Simulation summary

r2SCAN on HSE06 geometries predicts that a chlorine atom occupying an oxygen lattice site paired with a hafnium atom occupying a zirconium lattice site (ClO–HfZr) in monoclinic ZrO2 (charge 0, spin 1/2, on the O site with 3 Zr at a mean 2.09 Å, about C1 symmetry, nucleus: Zr with 7 O at 2.06 to 2.30 Å, 3.3 Å from the atom with the most spin) (remark: hardly checked against measurements for such a metal; much of the isotropic part may be the PAW potential's error; the isotropic part is numerically unsure by about 3 MHz; the orbital term is left out, and may be large; the isotropic part lacks core polarization; in a test radical the isotropic part was over 25% off the all-electron value) has an isotropic ⁹¹Zr hyperfine coupling a of 4.91 MHz.